{"compound": "acid dissociation [LaF2(H2O)6]⁺(aq) ⇌ [LaF2(OH)(H2O)4](aq) + H2O + H⁺(aq)", "method": "ωB97M-V/SMD//B3LYP-D4 with 12 explicit outer waters", "remark": "this method missed its lab check; the method's mean absolute error on like measurements is 1.6 log units", "acid dissociation constant (pKa) at 25 °C": 12.3, "Δ_rG⦵(25 °C) [kJ/mol]": 70.1}
{"compound": "aqueous cleavage of the Si-O bond of SiF-O at a corner of the prism Si6O9, on the edge between its two triangles, whose other corners bear H (a cluster model of SiO2) by water", "system": "microsolvated by 3 additional waters, in pure water, associative channel, not the lowest located", "method": "PBE0-D3(BJ)/SMD//B3LYP-D4", "remark": "this method missed its lab check", "free energy of activation ΔG_act (25 °C, max. rise from reactants or any prior minimum) [kJ/mol]": 62.7}
{"compound": "oxygen-doped Si3Ge (P-4m2) containing 7.5×10²⁰ cm⁻³ of substitutional O_Ge (6.25% of that sublattice)", "system": "ordered alloy, periodic array of neutral dopants, at the undoped r2SCAN lattice, a competing form, site symmetry -42m", "method": "r2SCAN", "remark": "not checked against measurements", "energy difference from the preferred form (site symmetry mm2) [eV]": 1.11, "avg. NN bond length at the O atom [Å]": 2.149, "displacement Δr of O relative to the host lattice site [Å]": 0.00}
{"compound": "alpha-cristobalite SiO2 (101) surface carrying 4.9 × 10¹⁴ single silanols/cm²", "system": "band of the Si-O stretch of OH bonded to Si (mixed with the bend of OH bonded to Si; motion of the slab's own bonds; the lower in wavenumber of 2 such; one mode per cell) at the reacting site after the step O-HfCl3* + H2O2 → O-HfCl2(OOH)* + HCl (earlier: HfCl4 binds at O-H and loses Cl as HCl), 1.6 nm² supercell", "method": "HSE06-D3(BJ)", "remark": "not checked against measurements; the product may have lower forms", "I_IR per cell (E ⊥ surface) [km/mol]": 80}
{"compound": "interstitial O near the interface of amorphous HfO2 on amorphous InGaZnO4", "system": "0.8 Å into the amorphous InGaZnO4 from interface 2, bonded to 1 Hf + 1 In + 1 O at charge +1, bonded to 1 Ga + 2 Hf at charge -2", "method": "HSE06", "remark": "one site in one model; the defect moves or rebonds away from this site; its depth differs with its charge; this method missed its lab check", "a_iso (17O, atom with the most spin, q = -1) [MHz]": -52.6}
{"compound": "the reaction CH3NCH* → CH2NCH* + H* on Al/Cu-terminated η2-CuAl(001) (axes b < c < a)", "method": "rev-vdW-DF2", "remark": "the barrier may be too low, as DFT didn't follow the whole path", "C–H distance in the transition state, breaking bond [Å]": 2.05, "magnitude of the TS imaginary frequency with the slab atoms held fixed [1/cm]": 145, "q_Bader(ads) at the TS [e]": -1.76, "change in forward activation energy on including zero-point energy [eV]": -0.17}
{"compound": "amorphous GaZnO_x (Ga/Zn = 2/1)", "system": "O atom (neighbours Ga at 1.81 Å (which has 4 O), Ga at 1.92 Å (4 O), Zn at 2.05 Å (3 O); 2.45 Å from the defect) at interstitial H (charge -1; as H on metal; nearest metals Zn at 1.6 Å, Ga at 1.9 Å, Ga at 2.9 Å, Ga at 2.9 Å and Ga at 3.0 Å)", "method": "HSE06 on r2SCAN geometries", "remark": "such values missed their lab check; a learned potential made the glass; usually not the lowest form at this charge", "C_Q (e²qQ/h) of ¹⁷O [MHz]": -4.20, "quadrupolar asymmetry parameter η_Q": 0.76}
{"compound": "rutile titanium(IV) oxide", "space_group": "P4_2/mnm, tetragonal", "system": "tungsten on the titanium site (W(Ti)), charge 0, spin 1, about Cs symmetry, nucleus: O with 2 Ti at 1.95 to 2.00 Å and 1 W at 1.99 Å, 4.6 Å from the atom with the most spin, mean of 2 alike", "method": "HSE06", "¹⁷O principal hyperfine coupling constant (smallest in magnitude) [MHz]": 4.57, "intermediate-magnitude principal value of the ¹⁷O hyperfine tensor [MHz]": -4.72, "¹⁷O A-tensor eigenvalue of largest magnitude [MHz]": 4.77, "core correction A_1c to the ¹⁷O Fermi-contact hyperfine coupling [MHz]": 1.15}
{"compound": "individual Cl atom on a defect-free, free-standing trigonal prismatic (1H) WSe2 monolayer", "method": "rev-vdW-DF2 on r2SCAN+rVV10 geometries", "remark": "r2SCAN+rVV10 missed the one such barrier measured; bonds of the sheet break open; new bonds form within the sheet; the atom probably desorbs more easily than it passes; partly strain, at r2SCAN+rVV10's lattice constant", "through-sheet diffusion barrier measured from the landing position [eV]": 6.47}
{"compound": "decomposition of adsorbed SiF2I to adsorbed SiF2 and adsorbed I on silicon-terminated HfSi(210) (indexed with b < c < a)", "method": "RPBE//rev-vdW-DF2", "remark": "not checked against measurements", "reaction energy E_rxn, non-interacting separate adsorbates [eV]": -0.06}
{"compound": "amorphous Ga-Zn oxide (Ga:Zn = 5:1)", "system": "Ga atom (neighbours O at 1.83, 1.83, 1.87 and 1.90 Å; nearest metal Ga at 2.89 Å; 3.46 Å from the defect) at interstitial H (charge +1; as a hydroxyl; nearest metals Ga at 2.3 Å, Ga at 2.4 Å, Ga at 2.6 Å, Zn at 2.6 Å and Ga at 3.1 Å)", "method": "r2SCAN ΔSCF", "remark": "not checked against measurements; a learned potential made the glass; without the cell's charged background, about 0.2 eV higher per unit of positive charge", "Ga 2p core-level binding energy shift relative to the Ga average in the defect-free film [eV]": 0.63}
{"compound": "monoclinic ordered Sc0.125Al0.875N", "space_group": "Cm, monoclinic", "system": "cadmium on the aluminum site (Cd(Al)), atomically ordered alloy, substitution at the 2a Wyckoff site, 4 neighbouring N atoms, average site–N distance 1.91 Å", "method": "HSE06", "remark": "this charge state isn't settled", "closest cadmium–nitrogen distance, charge state +1 [Å]": 2.14, "off-center distance of the Cd dopant, charge state +1 [Å]": 0.15}
{"compound": "aqueous peracetic acid with HF oxidizing the Ge-Ge bond of the germanium model cluster GeH(GeH3)2-GeH3", "system": "3 additional explicit water molecules, 1 M preassociated etchant, single-step oxidation", "method": "ωB97M-V/C-PCM//B3LYP-D4", "remark": "this method missed its lab check; probably too high, as this functional overestimates saddles with a long O-O bond", "Gibbs free energy of activation from the separated reactants, 2 × Ge–O formed, Ge–Ge and O–O broken, H transferred, T = 25 °C [kJ/mol]": 159.6}
{"compound": "amorphous Ga-Zn oxide (Ga:Zn = 1:2)", "system": "O atom (bonded to 3 Zn; 3.88 Å from the defect) at interstitial H (charge -1; as a hydroxyl; nearest metals Ga at 2.5 Å, Zn at 2.6 Å, Zn at 2.7 Å, Zn at 2.8 Å and Ga at 2.8 Å)", "method": "r2SCAN", "remark": "not checked against measurements; a learned potential made the glass; metals trap two of the electrons, and in HSE06 such forms are almost never as stable as charge +1; without the cell's charged background, about 0.2 eV higher per unit of positive charge; with the core hole its sign may differ", "ΔE_B(O 1s, initial state) with respect to the pristine-film O average [eV]": -0.49, "O 1s binding energy shift without final-state effects, relative to the same atom in the absence of the defect [eV]": 0.24}
{"compound": "amorphous HfO2 with 6.7 F atoms/nm²", "system": "surface Hf atom (bonded to 5 O and F, and to C of the adsorbate; 3.3 Å below the adsorbate-free surface's top heavy atom) beside intact adsorbed GaMe3, 0.84 nm⁻² coverage", "method": "HSE06 ΔSCF on r2SCAN+rVV10 geometries", "remark": "its lab check passed, but had no case like this; one small patch, and a learned potential made the glass; the surface is metastable, as it has a lower form; less sure for a transition metal in a compound", "E_B(Hf 4f7/2) − E_B(substrate Hf 4f7/2) [eV]": 0.82}
{"compound": "cubic ordered Ga0.75Al0.25P", "space_group": "P-43m, cubic", "system": "nickel in an interstitial position (Ni(i)), chemically ordered alloy", "method": "HSE06", "remark": "a lower state may be missing; this method missed its lab check", "highest stable defect charge state [e]": 1, "lowest stable net charge [e]": 0.00}
{"compound": "amorphous GaZnO_x (Ga/Zn = 1/5)", "system": "Ga atom (neighbours O at 1.81, 1.82 and 1.82 Å; H at 1.74 Å; nearest metal Ga at 3.03 Å; 1.74 Å from the defect) at an O vacancy holding one H (charge +1; as H on metal; the missing O was bonded to 2 Ga and 1 Zn; nearest metals Ga at 1.9 Å, Ga at 2.0 Å, Zn at 2.6 Å, Zn at 3.0 Å and Zn at 3.4 Å)", "method": "LAK on r2SCAN geometries", "remark": "such values missed their lab check; a learned potential made the glass", "quadrupole interaction constant C_Q of the ⁷¹Ga nucleus [MHz]": 29.0, "quadrupolar asymmetry parameter η_Q": 0.50}
{"compound": "c-diindium trioxide", "system": "molybdenum on the indium site paired with the oxygen self-interstitial (Mo(In)–O(i)), charge 0, spin 1/2, on the In site with 6 O at a mean 2.19 Å, about C1 symmetry, nucleus: Mo with 7 O at 1.80 to 2.38 Å, part of the defect and with the most spin", "method": "r2SCAN on HSE06 geometries", "net unpaired spin inside the atomic Voronoi polyhedron [electrons]": 0.807}
{"compound": "corundum (aluminum(III) oxide)", "system": "gold on the aluminum site (Au(Al)), charge 0, spin 1, about C3 symmetry, nucleus: O with 4 Al at 1.83 to 2.00 Å, 4.21 Å from the atom with the most spin, mean of 3 alike", "method": "r2SCAN on HSE06 geometries", "remark": "in a test radical the isotropic part was over 25% off the all-electron value", "isotropic hyperfine interaction with the oxygen-17 nucleus [MHz]": -3.22, "¹⁷O anisotropic hfi parameter (A∥ − a)/2 [MHz]": -1.00}
{"compound": "the reactant complex of the gas-phase protolysis WOF4 + (CH3)3CNH2 → WO((CH3)3CNH)F3 + HF", "system": "singlet", "method": "ωB97X-D3(BJ)", "entropy relative to the separated reactants at 298 K and 1 bar [J/(mol K)]": -173.5, "total Hirshfeld charge of the reactant 1 fragment [e]": -0.23}
{"compound": "bare Si(111), with adatoms and rest atoms (2×2)", "system": "C atom (bonded to 3 H and C) of intact adsorbed EtOH, coverage 0.65 per nm²", "method": "r2SCAN on r2SCAN+rVV10 geometries", "remark": "the real surface's full reconstruction is left out", "ground-state QTAIM charge of C [e]": -0.07, "Bader charge of C with the core hole (hole charge included) [e]": -1.10, "adsorbate Bader electron gain in the core-hole state (overstates charge transfer)": 0.15}
{"compound": "Pd at the coincidence interface of Mo(110) with Ru(0001)", "system": "one solute atom per 1.05 nm², matched at 15:16 surface cells, rotated by 24.7°, Ru strained by 3% and 0.9%", "method": "r2SCAN", "remark": "not checked against measurements; an idealized interface, with no sites tried inside the Ru", "free-surface segregation energy in molybdenum, solute on the Mo fracture surface, referenced to a bulk substitutional site (negative if bound) [eV]": -1.33}
{"compound": "interstitial O near the interface of amorphous Al2O3 on monolayer MoS2", "system": "0.4 Å into the monolayer MoS2 from interface 1, bonded to 1 S at charge 0, bonded to 2 Al + 1 H at charge -2, Fermi level at the VBM of monolayer MoS2, against O2 molecules", "method": "r2SCAN+rVV10", "remark": "one site in one model; the defect moves or rebonds away from this site; its depth differs with its charge; not checked against measurements", "ΔH_f (q = -1) [eV]": 2.07, "ΔH_f (q = -2) [eV]": 3.24}
{"compound": "iridium interstitial in amorphous MgAl2O4", "system": "for q = 0, averaged over cells with only the lowest-energy site of each counted", "method": "r2SCAN", "remark": "a learned potential made the glass", "Bader partial charge of iridium [e]": -0.36, "N↑ − N↓ [Bohr magnetons]": 1}